1. Rb₂KAt₃ (P-3m1, #164): PBEsol atomic volume 50.1 A^3/atom
2. MoReS₄, two-dimensional structure: r2SCAN+SOC CBM depth below vacuum 4.53 eV
3. Ag4Cu3 (C2/m): r2SCAN cell length a 9.528 Å, length of lattice vector b 2.871 Å, unit cell dimension c 7.592 Å, ρ_calc 9.952 g cm⁻³, mean nearest-neighbour (NN) spacing 2.594 Å, conventional unit-cell parameter β 91.01 deg
4. RuIr (Cm, #8): r2SCAN cell length a 16.57 Å, length of lattice vector b 2.719 Å, unit cell dimension c 6.400 Å
5. YAuCuIn, (110) film, about 10 Å thick, with Ag for the outermost Au: r2SCAN work function 3.87 eV
6. IrCo3Si2 (Pmc21): r2SCAN N(E) within ~0.4 eV of E_F 0.586 states/eV per atom, electron spin polarization in an energy window around E_F -38.56 %, max. atomic spin moment m_s 1.399 μB
7. NdCuGa₃ (100) surface (I4mm, #107), 4.2 Å thick: SOGGA (remark: doubtful) N(E) within ~0.2 eV of E_F 1.813 states/eV per atom
8. YScFe₂CGe₂ (010) surface (Cm, #8), 3.9 Å thick: r2SCAN work function 4.23 eV
9. Sc₂Pd₃Au₄ (100) surface (C2/m, #12), 8.6 Å thick: r2SCAN work function 3.66 eV
10. TaOCl₂Br (C2/m, #12), S atom occupying a Cl lattice site (S_Cl) (2-fold site), 1-in-12 replacement: r2SCAN+rVV10 substitution energy E_sub 2.38 eV
11. Y₄Zn₃Al (Pmmm, #47), Hf atom occupying an Y lattice site (Hf_Y) (next to 2 Al and 6 Zn), 1-in-16 replacement: r2SCAN cell length a 3.557 Å, length of lattice vector b 5.032 Å, unit cell dimension c 10.06 Å, ⟨d_NN⟩ (dopant site, 8-fold coordination) 2.922 Å, change in average atomic volume -1.700 %
12. ZrTiNb₂Ge₂ (Fmm2, #42): PBEsol N(E) within ~0.4 eV of E_F 0.555 states/eV per atom
13. TlAuI6 (C2/m), (100) surface, 14.4 Å film: r2SCAN+SOC (remark: doubtful: it includes the strain energy of another functional's geometry) surface energy σ 0.15 J/m2
14. Ba₂TiRuO₆ (I4/mmm, #139): r2SCAN N(E) within ~0.4 eV of E_F 0.225 states/eV per atom, electron spin polarization in an energy window around E_F -98.10 %, max. atomic spin moment m_s 1.249 μB
15. U₂N₂Te (101) surface (I4/mmm, #139), 3.7 Å thick: HSEsol (remark: doubtful) CBM depth below vacuum 1.88 eV
16. ZnRhF₆ (R-3, #148), Bi atom occupying a Rh lattice site (Bi_Rh), 1-in-4 replacement: HSE06 (remark: doubtful) calculated width of the largest electronic gap close to E_F 1.822 eV
17. Hf₂CN₄ (11-20) surface (P-3m1, #164), 7.0 Å thick: HSE06 CBM depth below vacuum 2.56 eV
18. SrMnZrN₃, (110) slab, thickness t ≈ 9 Å (ordered-cell indices): HISS magnetization M 0.28 μ_B/atom
19. V₂CoGa (P4/mmm, #123), Al atom occupying a Co lattice site (Al_Co), 1-in-8 replacement: r2SCAN+rVV10 N(E) within ~0.4 eV of E_F 0.721 states/eV per atom, electron spin polarization in an energy window around E_F 8.56 %, total spin magnetic moment of the cell 13.04 μB, max. atomic spin moment m_s 1.617 μB
20. Ti4WGe3 (C2/c), neutral Ge vacancy (next to 2 Ge and 8 Ti), 32-atom cell: SCAN+rVV10 N(E) within ~0.4 eV of E_F 0.811 states/eV per atom
21. HgSbAs (11-20) surface (P3m1, #156), 21.8 Å thick: BEEF-vdW (remark: doubtful: it includes the strain energy of another functional's geometry) surface energy σ 0.23 J/m2
22. olivine CoPO₄, Ni atom occupying a Co lattice site (Ni_Co), 25% Ni-doped: r2SCAN (remark: not the ground state) calculated width of the largest electronic gap close to E_F 0.322 eV, calculated energy separation between the highest filled and lowest empty states 0.322 eV
23. W₅MoN₆ (P3m1, #156), neutral N vacancy (V_N) (site 3 of 6), 48 atoms per supercell: HSE06 N(E) within ~0.4 eV of E_F 0.544 states/eV per atom
24. Zr₅N₅O₂ (C2/m, #12), neutral N self-interstitial (Nᵢ), 36-atom simulation cell, with respect to the elemental phases: HSE06 (remark: doubtful: it includes the strain energy of another functional's geometry) energy of formation 2.46 eV
25. Ti₂GeO₆ (P4₂/mnm, #136): r2SCAN calculated width of the largest electronic gap close to E_F 1.765 eV, calculated energy separation between the highest filled and lowest empty states 1.765 eV
26. A15 Mo3Ge (Pm-3n), Sn substituting for Mo, 1 in 24: HISS N(E) within ~0.4 eV of E_F 0.405 states/eV per atom
27. Ca4AuZn (P4/mmm): MACE-MPA-0 (machine-learned potential) lowest optical phonon frequency at Γ (imaginary shown as negative) 40.45 1/cm
28. Ba₄P₂O (110) surface (Cmce, #64), 16.2 Å thick: HISS+SOC calculated E_gap 1.62 eV
29. VSe₂ (P-6m2, #187), two-dimensional structure, 2-layer slab: r2SCAN+D3(BJ) max. atomic spin moment m_s 1.107 μB
30. Sc4Pd2NiZn (R-3m), (11-20) surface, 9.2 Å film: optPBE-vdW (remark: doubtful: it includes the strain energy of another functional's geometry) surface energy σ 1.29 J/m2
31. YRh2PdGa4 (R-3m), (11-20) surface, 4.2 Å film: r2SCAN surface energy σ 1.38 J/m2
32. Hf₅Nb₃In₄ (Cm, #8): HSEsol calculated E_gap 0.00 eV